First-principles data

tetragonal YFeIrSi₂ [I4̄m2], Al-for-Fe substitution (AlFe), sublattice concentration 1/5 by r2SCAN+rVV10 -> electronic density of states near the Fermi level (within about 0.4 eV) 0.443 states/eV per atom
hexagonal IrNi₅ [P6̄2m], neutral Ir vacancy (VIr), 36-atom supercell by PBEsol -> electronic density of states near the Fermi level (within about 0.4 eV) 1.557 states/eV per atom, spin polarization P close to the Fermi level -45.21 %, total magnetization of the cell 23.07 μ_B, maximum site-projected spin moment 0.777 μ_B
hexagonal Sc₃Co₂Al₄ [P6̄] by PBEsol -> electronic density of states near the Fermi level (within about 0.4 eV) 0.601 states/eV per atom, spin polarization P close to the Fermi level -7.41 %, maximum site-projected spin moment 0.492 μ_B
monoclinic Sn₃PtS₅Te₃ [Cm] by rVV10 -> electronic density of states near the Fermi level (within about 0.4 eV) 0.237 states/eV per atom
rhombohedral ZrMoN₂ [R3̄], Hf-for-Zr substitution (HfZr) (site 2 of 2), sublattice concentration 1/12 by r2SCAN+SOC -> electronic density of states near the Fermi level (within about 0.4 eV) 0.301 states/eV per atom
B20 nickel monosilicide by r2SCAN -> electronic density of states near the Fermi level (within about 0.4 eV) 0.321 states/eV per atom
PdTe2 [P-3m1], Fe substituting for Pd, 1 in 9 by r2SCAN -> electronic density of states near the Fermi level (within about 0.4 eV) 0.443 states/eV per atom
La6GeSe5 [C2/m] by r2SCAN -> electronic density of states near the Fermi level (within about 0.4 eV) 0.493 states/eV per atom
orthorhombic TiWCoPt [Pmmm], neutral Pt vacancy (VPt), 32-atom supercell by PBEsol -> electronic density of states near the Fermi level (within about 0.4 eV) 0.963 states/eV per atom
tetragonal Ca₂CuN₂ [I4/mmm], Cd-for-Cu substitution (CdCu), sublattice concentration 1/9 by r2SCAN-L -> electronic density of states near the Fermi level (within about 0.4 eV) 0.582 states/eV per atom
tetragonal Y₂ZrN₃ [I4/mmm], Sc-for-Y substitution (ScY), sublattice concentration 1/10 by PBEsol -> electronic density of states near the Fermi level (within about 0.4 eV) 0.185 states/eV per atom
trigonal Zr₄SnSe₅Te₅ [P3m1] by LDA -> electronic density of states near the Fermi level (within about 0.4 eV) 0.268 states/eV per atom